Simulation summary

formula; system; functional; remark; sum of La atomic spin populations [electrons]; sum of O atomic spin populations [electrons]
hexagonal lanthana; v(La) center, spin-1/2 center with charge -2, near-Cs symmetry; PBEsol on HSE06 geometries; "this charge is never the stable one; the state is in doubt"; 0.00; 1.00